DFT results

| Formula | Case | Method | Remark | Result |
|---|---|---|---|---|
| polar orthorhombic (Pca21) HfO2 with Mo on 12.5% of the cation sites and compensating vacancies on 6.25% of the cation sites | stress-free, one quasi-random Hf26Mo4O64 cell | LDA | - | mean static permittivity (at fixed strain) 24.5; static permittivity along the long axis a (at fixed strain) 21.3; static permittivity along b (at fixed strain) 26.0; static permittivity along the polar axis c (at fixed strain) 26.4 |
| Ca-doped monoclinic HfO$_2$ (P21/c) with Ca on 6.25% of cation sites and charge-compensating vacancies on 3.12% of O sites | clamped to the polar phase's (001) plane at 0% biaxial strain, in its own lowest orientation, one quasi-random Hf30Ca2O62 cell | r²SCAN | not checked against measurements | mean static permittivity (at fixed strain) 17.3; static permittivity normal to the film (at fixed strain, with its long axis along the film's normal and its twofold axis in the film's plane) 15.1; mean optical permittivity 4.45; lowest principal static permittivity (at fixed strain) 14.7; middle principal static permittivity (at fixed strain) 18.2; highest principal static permittivity (at fixed strain) 18.9 |
| polar orthorhombic (Pca21) HfO2 with Al on 12.5% of the cation sites, Ce on 6.25% of the cation sites and compensating vacancies on 3.12% of the O sites | stress-free, one quasi-random Hf26Al4Ce2O62 cell | r²SCAN | the cell is held, and may deform if free | mean static permittivity (at fixed strain) 27.9; static permittivity along the long axis a (at fixed strain) 21.3; static permittivity along b (at fixed strain) 26.2; static permittivity along the polar axis c (at fixed strain) 36.2 |
| ZrO$_2$ in the tetragonal P42/nmc phase with 12.5% cerium substitution on the cation sublattice | clamped to the polar phase's (111) plane at -2% biaxial strain, in its own lowest orientation, one quasi-random Zr28Ce4O64 cell | LDA | the same calculation in r2SCAN+rVV10 missed its lab check | mean static permittivity (at fixed strain) 36.7; static permittivity normal to the film (at fixed strain, with its fourfold axis at about 55° to the film's normal) 44.5; lowest principal static permittivity (at fixed strain) 24.0; middle principal static permittivity (at fixed strain) 34.1; highest principal static permittivity (at fixed strain) 51.9 |